{"formula": "tetragonal OsCoSr2O6(100) surface", "case": "thickness t = 8.2 Å", "xc": "r2SCAN meta-GGA", "mean nearest-neighbour distance [Å]": 2.012, "distance between the top and bottom atomic planes of the slab [Å]": 7.640, "minimum distance between any two atoms [Å]": 1.732}
{"formula": "Tl2HfCl4Br2", "sg": "C2/m", "xc": "DFT (PBEsol)", "average Br nearest-neighbor distance [Å]": 2.612}
{"formula": "Sn5Se5S", "sg": "C2/m", "xc": "HSE06 hybrid DFT", "electronic DOS in a window of about ±0.4 eV centered on the Fermi energy [states/eV per atom]": 0.346}
{"formula": "In2GaAl2As5", "sg": "C2", "case": "(100) surface, 4.6 Å film", "xc": "r2SCAN meta-GGA", "workfunction [eV]": 4.88}
{"formula": "Ag5Pd4(001) surface", "sg": "I4/mmm", "case": "thickness t = 4.0 Å", "xc": "DFT-LDA", "remark": "doubtful", "electronic DOS in a window of about ±0.2 eV centered on the Fermi energy [states/eV per atom]": 0.577}
{"formula": "SrMg4Ga2", "sg": "Cmmm", "xc": "DFT (PBEsol)", "bulk modulus [GPa]": 41}
{"formula": "CoCu", "sg": "P3m1", "case": "Ni substituting for Cu (site 4 of 4), 6.25% Ni", "xc": "r2SCAN meta-GGA", "electronic DOS in a window of about ±0.4 eV centered on the Fermi energy [states/eV per atom]": 0.595, "spin polarisation near the Fermi level [%]": -47.63, "total spin moment m_s of the cell [μ_B]": 28.42, "largest local magnetic moment (spin contribution) [μ_B]": 1.905}
{"formula": "MgCd3S4", "sg": "P3m1", "case": "Cu substituting for Mg, 1 in 4", "xc": "HSE06 hybrid DFT", "remark": "doubtful: it includes the strain energy of another functional's geometry", "substitutional energy [eV]": 3.42}
{"formula": "MgY3Cu8", "sg": "Cm", "xc": "r2SCAN meta-GGA", "electronic DOS in a window of about ±0.4 eV centered on the Fermi energy [states/eV per atom]": 0.559}
{"formula": "Pb2Cl5F", "sg": "I4mm", "xc": "HSE06 hybrid DFT", "enthalpy of formation [eV per atom]": -1.02}
{"formula": "Zn7Nb6", "sg": "R-3m", "case": "Ta-for-Nb substitution (TaNb) (15-fold site), on 1 of 24 sublattice sites", "xc": "DFT (PBEsol)", "substitutional energy [eV]": 0.00}
{"formula": "ZnCu2O3(100) surface", "sg": "Pmmn", "case": "thickness t = 5.9 Å", "xc": "vdW-DF3-opt2", "electronic DOS in a window of about ±0.2 eV centered on the Fermi energy [states/eV per atom]": 0.759}
{"formula": "Sn6Co4Y", "sg": "I-42m", "xc": "r2SCAN meta-GGA", "average volume per atom [Å3/atom]": 18.8}
{"formula": "AlB2-type Ga2Ba", "xc": "HSE06 hybrid DFT", "electronic DOS in a window of about ±0.4 eV centered on the Fermi energy [states/eV per atom]": 0.448}
{"formula": "tetragonal yttrium dicarbide", "case": "Se-for-C substitution (SeC), on 1 of 16 sublattice sites", "xc": "MACE-MPA-0 (machine-learned potential)", "substitutional energy [eV]": 1.09}
{"formula": "TiRu3Al2", "case": "(010) film, about 13 Å thick ({110} on the underlying cubic axes), with Ge for the outermost Al", "xc": "DFT-LDA", "electronic DOS in a window of about ±0.2 eV centered on the Fermi energy [states/eV per atom]": 0.562}